Simulation summary

Within rev-vdW-DF2, the dissociation of Ni(CH<sub>3</sub>C(O)CHC(CH<sub>2</sub>)O)* into Ni* and CH<sub>3</sub>C(O)CHC(CH<sub>2</sub>)O* on Si-terminated NiSi<sub>2</sub>(111) (remark: this method puts whole depositions too far uphill) is found to have a ΔE<sub>rxn</sub> (species adsorbed separately) of 0.24 eV.
Within r2SCAN+rVV10 with PBEsol's Born charges and ε∞, rock-salt MgO with 2 Be for Mg in 16 formula units (one quasi-random cell, stress-free, space group Cm, pseudocubic axes a ≤ b ≤ c, single domain at 0 K and fixed strain) (remark: this method missed its lab check; r2SCAN+rVV10 misses the rise in permittivity seen in real (Be,Mg)O films) is found to have a smallest eigenvalue of the static dielectric tensor of 9.13, a median eigenvalue of the static permittivity tensor ε<sub>s</sub> of 9.74 and a static dielectric constant ε<sub>s</sub> (largest principal component) of 10.2.